Simulation summary

Crystal & System & Functional & Remark & Result \\
\hline
Ge(100)-(2×1) passivated with one Cl per dimer atom (two per dimer) & etch step Cl2(g) → Cl (held as an anion, near the surface but with no covalent bond to it) + Cl (on the site's own Ge and its neighbour Ge), with the surface's Ge-Ge parted (the first reaction of Cl2 near the Ge-Ge back bond of (*Ge)2(*GeCl)GeCl), simulation cell with a 1.28 nm² cross-section parallel to the surface & HSE06-D3(BJ)//r2SCAN+rVV10 with a ωB97M-V cluster correction & r2SCAN+rVV10 missed its lab check on barriers; another bond may react more easily; the saddle covers only part of the step & E(TS) − E(adsorbed state) 0.80 eV; E$_{TS}$ − E$_{separated}$ reactants 0.63 eV; barrier height for the reverse reaction 0.25 eV; overall activation energy, taken as the largest climb from any state to a later one 0.80 eV \\
H-passivated Si(001)-(2×1) with −1.5% biaxial in-plane strain & reaction H* + H* → H2(g) (recombinative desorption) at the two atoms of one dimer (Si-H and Si-H), cell cross-section 2.29 nm² parallel to the surface & HSE06-D3(BJ)//r2SCAN+rVV10 & r2SCAN+rVV10 missed its lab check on barriers & activation energy 2.65 eV; activation energy of the reverse reaction starting from the adsorbed products 0.53 eV \\
SiOCH model surface of methylated a-SiO$_2$ (2.8 Si-CH$_3$/nm², 1.4 OH/nm²) & reaction C5HF6O2* + H* → Hhfac at a full inhibitor layer of hexafluoroacetylacetone (enol) (bound by Hhfac + OH* → C5HO2F6* + H2O; 0.7 per nm²), cell footprint 1.45 nm² & optB88-vdW//r2SCAN+rVV10 & r2SCAN+rVV10 missed its lab check on layers' densities and losses; from a constrained structure, not a true saddle; one patch of a glass that a learned potential made; the products lie above the transition state; the saddle may be that of another motion; the slab may have a lower form & activation barrier 3.65 eV \\
β-Si$_3$N$_4$(0001) with mixed NH$_2$ (6.0 per nm²) and NH (6.0 per nm²) termination & reaction N-Hf(NEtMe)3* + NH3 → N-Hf(NH2)(NEtMe)2* + HNEtMe (co-reactant's ligand exchange; following N-H* + Hf(NEtMe)4 → N-Hf(NEtMe)3* + HNEtMe; the grafted Hf is bonded to one NH and one NH2 of the surface), cell cross-section 1.50 nm² parallel to the surface & HSE06-D3(BJ)//r2SCAN+rVV10 & r2SCAN+rVV10 missed its lab check on barriers & barrier height referenced to the adsorbed state 1.02 eV; E$_{TS}$ − E(separated reactants) 0.31 eV; activation energy of the reverse reaction starting from the adsorbed products 0.31 eV \\